Calculated properties

* LiInSiTe4 [P2221]: r²SCAN+rVV10 cell volume per atom 33 Å³ per atom